A complex of oxygen at an interstitial site and hydrogen at an interstitial site in zincblende SiGe (an ordered alloy, charge 0, spin 1/2, about Cs symmetry, nucleus: Ge with 4 Si at 2.40 Å, 3.85 Å from the atom with the most spin) was studied in PBEsol on HSE06 geometries (remark: this charge is never the stable one; the isotropic part lacks core polarization), where its isotropic ⁷³Ge hyperfine constant equals -17.6 MHz and its ⁷³Ge dipolar hyperfine constant T (A∥ = a_iso + 2T) equals -2.26 MHz.